First-principles data

Within HSE06 + spin-orbit coupling, conduction-band electrons in B6 O16 Si2 Sr3 (P-1) is found to have a 900 K Seebeck coefficient when doped to 1e+18 carriers per cubic centimeter of -559 uV/K, a 900 K Seebeck coefficient when doped to 1e+19 carriers per cubic centimeter of -362 uV/K, a 900 K Seebeck coefficient when doped to 1e+20 carriers per cubic centimeter of -180 uV/K and a 900 K Seebeck coefficient when doped to 1e+21 carriers per cubic centimeter of -80 uV/K.

Electrons in Pb3ZrTi2O9 (Cm) was studied in HSE06 + spin-orbit coupling, where its 600 K Seebeck coefficient when doped to 1e+18 carriers per cubic centimeter equals -681 uV/K, its 600 K Seebeck coefficient when doped to 1e+19 carriers per cubic centimeter equals -483 uV/K, its 600 K Seebeck coefficient when doped to 1e+20 carriers per cubic centimeter equals -290 uV/K and its 600 K Seebeck coefficient when doped to 1e+21 carriers per cubic centimeter equals -110 uV/K.

Ni2 O6 Rb2 Te1 (C2/m) (T = 600 K) was studied in r2SCAN+U, where its cubic-to-harmonic force ratio in percent at classical thermal displacements equals 21, its 4ph percentage of the scattering rate of heat-carrying modes equals 18 and its off-diagonal contribution to lattice thermal conductivity in percent equals 19.

Within HSE06 + spin-orbit coupling, electrons in MgZnSnO4 (Imma) is found to have a 600 K Seebeck coefficient when doped to 1e+18 carriers per cubic centimeter of -424 uV/K, a 600 K Seebeck coefficient when doped to 1e+19 carriers per cubic centimeter of -232 uV/K and a 600 K Seebeck coefficient when doped to 1e+20 carriers per cubic centimeter of -81 uV/K.